[DFT-HSE06] alpha-aluminium oxide, Ga_Al-Cl_O pair, lowest formation energy configuration for each q (remark: the supercell may bias an open shell's anisotropy; not checked against measurements): biaxial strain coefficient of the formation energy ((001) plane, tensile strain positive) in charge state +2, Fermi energy at the valence-band maximum = -260 meV/%, rate of change of the formation energy with uniaxial-stress tensile strain along [100], q = +2, Fermi energy at the valence band edge, lowest value over orientations = -112 meV/%, maximum strain derivative of the defect formation energy over orientations, uniaxial tension along [100], charge state +2, Fermi level at the VBM = -73 meV/%
[DFT-HSE06] alpha-quartz silicon dioxide (P3_221, no. 154), N_O-B_Si pair, lowest formation energy configuration for each q (remark: the supercell may bias an open shell's anisotropy; not checked against measurements): biaxial strain coefficient of the formation energy ((001) plane, tensile strain positive) in charge state +1, Fermi energy at the valence-band maximum = 208 meV/%, rate of change of the formation energy with uniaxial-stress tensile strain along [100], q = +1, Fermi energy at the valence band edge, lowest value over orientations = 43 meV/%, maximum strain derivative of the defect formation energy over orientations, uniaxial tension along [100], charge state +1, Fermi level at the VBM = 211 meV/%